Computed values

Within HSE06-D3(BJ)//r²SCAN+rVV10, the etch step (*Ge)(*GeH)2GeBr + HF(g) → (*Ge)(*GeH)GeBrF + *GeH2 (HF breaking the Ge-Ge chain bond) on H-terminated Ge(110) (one H per surface Ge atom) (1.36 nm² slab model) (remark: not checked against measurements) is found to have an adsorption energy before reaction (negative if bound) of -0.26 eV, a reaction energy (from the separated reactants to the product) of 1.19 eV and a reaction energy (from the separated reactants to the product, at the best site found) of 1.10 eV.